Calculated properties

* ZnAl2O4 spinel in Fd-3m, +2.4% uniaxial strain along [001]: DFT (PBEsol) lowest optical phonon at the zone centre (negative if imaginary) 183.6 cm⁻¹, mean lattice thermal conductivity at 300 K 25.72 W/(m K), lattice thermal conductivity across the c axis at 300 K 26.06 W/(m K), lattice thermal conductivity along the c axis at 300 K 25.04 W/(m K), mean lattice thermal conductivity at 300 K with a single isotope of each element 26.38 W/(m K); vs experiment: unstrained ZnAl2O4 (Fd-3m): thermal conductivity 27.3 W/(m K) (ceramic, 97.0% dense, xenon flash)